First-principles data

the reaction Rh(hfac)(CO)2* → Rh(CO)2* + hfac* on Rh(111) precovered with 23.5 B per nm², 1.57 nm² cell, hfac: hexafluoroacetylacetonate; optB88-vdW//rev-vdW-DF2 (remark: the same calculation in rev-vdW-DF2 missed its lab check on clean surfaces' barriers; the surface itself rearranges; the layer has a lower arrangement that the search missed; the saddle has no imaginary mode on a rigid slab; the search may have missed a lower arrangement of the layer; DFT didn't follow the whole path; an earlier saddle may be higher); forward barrier Ea,fwd, referenced to the adsorbed reactant 0.44 eV
cleavage of one Mo–(CH3)3CN bond in adsorbed Mo((CH3)3CN)2(N(CH3)2)2 to give Mo((CH3)3CN)(N(CH3)2)2* + (CH3)3CN* on the Mo(110) slab precovered by 4.6 CO species per nm², surface cell area 1.75 nm²; optB88-vdW//rev-vdW-DF2 (remark: the same calculation in rev-vdW-DF2 missed its lab check on clean surfaces' barriers); forward barrier Ea,fwd, referenced to the adsorbed reactant 0.69 eV; coverage-induced shift of the transition-state energy from its clean-surface value, both relative to the gas phase -0.08 eV
COH* → OH* + C* on Al/Ru-terminated RuAl(110); rev-vdW-DF2 (remark: this method missed its lab check); forward barrier Ea,fwd, referenced to the adsorbed reactant 0.86 eV
dissociation of adsorbed CH3CH2OH into CH3CHOH* and H* on Ru(0001) bearing 1.3 2,4-dimethylpentadienyl per nm², 1.59 nm² cell, dmpd: 2,4-dimethylpentadienyl; RPBE//rev-vdW-DF2 (remark: the reactant is unbound in this method, so this means little); forward barrier Ea,fwd, referenced to the adsorbed reactant 0.87 eV
the reaction N2H4* → 2 NH2* on Ir(111) precovered with 3.1 acac per nm², 1.61 nm² cell, acac: acetylacetonate; RPBE//rev-vdW-DF2 (remark: the layer rearranges into a higher form than its reference, and a lower one may exist; the layer has a lower arrangement that the search missed; the search may have missed a lower arrangement of the layer); forward barrier Ea,fwd, referenced to the adsorbed reactant 0.81 eV
the reaction C2H5* → CH3* + CH2* on Al-terminated Ni2Al3(10-11); rev-vdW-DF2 (remark: this method missed its lab check); forward barrier Ea,fwd, referenced to the adsorbed reactant 1.93 eV
surface reaction SiBrI3(a) → SiI3(a) + Br(a) on the Si termination of hexagonal MoSi2(10-11); RPBE//rev-vdW-DF2 (remark: the reactant is unbound in this method, so this means little); forward barrier Ea,fwd, referenced to the adsorbed reactant 0.81 eV
the reaction ZrCp2Cl* → ZrCp2* + Cl* on Al-terminated D023-ZrAl3(110); optB88-vdW//rev-vdW-DF2 (remark: the same calculation in rev-vdW-DF2 missed its lab check; the barrier may be far too high, as the path may not begin at the reactant's lowest pose); forward barrier Ea,fwd, referenced to the adsorbed reactant 0.89 eV